formula  space group  case  functional  result
LaMnRuP2  I-4m2  -  r2SCAN  density of states within about 0.4 eV of the Fermi level 0.657 states/eV per atom
L12 AuCu3  Pm-3m  Mn replacing Cu, on 1 of 24 sublattice sites  r2SCAN+rVV10  density of states within about 0.4 eV of the Fermi level 0.302 states/eV per atom; spin polarisation near the Fermi level -5.05 %; net spin moment of the cell 4.387 μB; largest spin moment on one atom 4.172 μB
Sr2Zn4AlGe3  P-4m2  neutral Al on the Zn site (site 1 of 3), supercell size: 30 atoms  r2SCAN  density of states within about 0.4 eV of the Fermi level 0.202 states/eV per atom
Ba2AgGa4Ge3  P-4m2  -  HSE06  density of states within about 0.4 eV of the Fermi level 0.288 states/eV per atom
V7Ge  Pm-3  Al replacing Ge, on 1 of 4 sublattice sites  HSE12s  density of states within about 0.4 eV of the Fermi level 0.759 states/eV per atom
TiRuAl5  P4/mmm  Zr substituting for Ti, 1 in 4  HSE06  density of states within about 0.4 eV of the Fermi level 0.310 states/eV per atom
Sr4Pd2LiCuAs4  Imm2  -  r2SCAN  density of states within about 0.4 eV of the Fermi level 0.368 states/eV per atom; energy of mixing from Sr2PdCuAs2 and Sr2PdLiAs2 in the P-6m2 structure 3.020 meV/atom
CoAu3Al6  P3m1  neutral Co-on-Au antisite (next to 7 Al), 40-atom cell  HISS  density of states within about 0.4 eV of the Fermi level 0.163 states/eV per atom
Ti4Cu5Ag  Cmmm  -  HISS  density of states within about 0.4 eV of the Fermi level 0.390 states/eV per atom; spin polarisation near the Fermi level -4.21 %; largest spin moment on one atom 0.876 μB
rhombohedral BaBiO3  -  -  PBEsol  density of states within about 0.4 eV of the Fermi level 0.077 states/eV per atom
NiAs-type AlAs  -  Cl replacing As, on 1 of 18 sublattice sites  SOGGA  density of states within about 0.4 eV of the Fermi level 0.174 states/eV per atom
YMnC2  P63/mmc  P replacing C, on 1 of 16 sublattice sites  HSE06  density of states within about 0.4 eV of the Fermi level 0.200 states/eV per atom; spin polarisation near the Fermi level -31.24 %; largest spin moment on one atom 3.679 μB